First-principles data

Compound & Space group & Theory & Result \\
\hline
Tl2SbF5 & Cmcm & r2SCAN+rVV10 & nearest neighbours (Sb–F) 1.97 Å; nearest neighbours (Tl–F) 2.69 Å \\
Mg2Ga4Sn & P-1 & r2SCAN & nearest neighbours (Ga–Ga) 2.57 Å; nearest neighbours (Mg–Ga) 2.81 Å; nearest neighbours (Ga–Sn) 2.85 Å \\
Ir$_{2}$Zn & C2/m, No. 12 & r2SCAN & nearest neighbours (Ir–Zn) 2.60 Å; nearest neighbours (Ir–Ir) 2.65 Å \\
La$_{4}$Rh$_{2}$Ag$_{5}$ & P2/m, No. 10 & r2SCAN & nearest neighbours (Ag–Ag) 2.78 Å; nearest neighbours (La–Rh) 2.79 Å; nearest neighbours (Rh–Ag) 2.82 Å \\
Y$_{2}$ScAu$_{3}$ & P4/mmm, No. 123 & r2SCAN & nearest neighbours (Sc–Au) 2.94 Å; nearest neighbours (Y–Au) 3.09 Å \\
Sc$_{5}$Pt$_{4}$Sn & P4/mmm, No. 123 & r2SCAN & nearest neighbours (Sc–Pt) 2.83 Å; nearest neighbours (Sc–Sn) 3.19 Å \\
Ti$_{3}$CO & C2/c, No. 15 & r2SCAN & nearest neighbours (Ti–C) 2.07 Å; nearest neighbours (Ti–O) 2.07 Å \\
Cs2Ag2ZrSe4 & C222 & r2SCAN+rVV10 & nearest neighbours (Zr–Se) 2.55 Å; nearest neighbours (Ag–Se) 2.67 Å; nearest neighbours (Cs–Se) 3.68 Å \\